crystal & symmetry & system & measured & functional & result \\
\hline
Cu$_2$BeGeTe$_4$ & I-4 & - & - & r²SCAN+rVV10 & theoretical density 5.90 g cm⁻³; energy above the lowest-energy combination of other phases 10 meV/atom; E$_{coh}$ 3.45 eV/atom \\
NaLiW$_4$O$_{12}$ & Amm2 & - & - & r2SCAN meta-GGA & calculated bandgap 0.00 eV \\
NiAs-type MgTe & P6$_3$/mmc & - & MgTe (phase not stated): band gap = 3.49 eV & HSE06 hybrid DFT & calculated bandgap 1.51 eV \\
Cu$_2$GeTeS$_2$ & Imm2 & - & - & r2SCAN meta-GGA & E$_{form}$ -0.30 eV/atom \\
MnBO$_3$ & C2/c & - & - & r2SCAN meta-GGA & crystal elongation from the Wulff construction 1.14; ECS flatness 1.89; percentage of total facet area from the dominant form in the equilibrium morphology 45 %; Wulff-shape surface energy Σγ_hkl A$_{hkl}$/ΣA_hkl 0.67 J m⁻²; energy of formation for a particle 5 nanometres in size -2.261 eV/atom; ECS sphericity 0.787 \\
Ta$_2$Nb$_3$Mo$_2$ & R-3m & - & - & r2SCAN meta-GGA & specific surface energy of the easiest face in its most favourable termination 2.37 J m⁻²; electron work function for the energetically most favorable surface orientation and termination 4.70 eV \\
Ag$_3$PSe$_4$ & Pmn2$_1$ & H at an interstitial site & - & the study of a defect (r²SCAN, against HSE06's band edges) & defect formation enthalpy at mid-gap E$_F$ under the growth conditions most favourable to the defect 1.53 eV \\
YNiGe$_2$ & Cmcm & - & - & r2SCAN meta-GGA & bulk modulus K 110 GPa \\
MgGa$_2$Te$_4$ & I-4 & - & - & HSE06 hybrid DFT & calculated minimum direct energy gap 2.37 eV; calculated band gap with SOC 1.97 eV; theoretical density 4.89 g cm⁻³; energy above the lowest-energy combination of other phases -10 meV/atom \\
Sr$_{26}$InO$_{27}$ & Fm-3m & - & - & r²SCAN0 & volume 16.9 Å3/atom \\
AgZn$_2$InTe$_4$ & I-42m & - & - & r²SCAN+rVV10, without spin-orbit coupling, over all directions & conduction-band effective mass 0.10 m_e \\
ScNi2Si2 & I4/mmm & - & - & r2SCAN meta-GGA & shear modulus 68 GPa; Young's modulus 178 GPa \\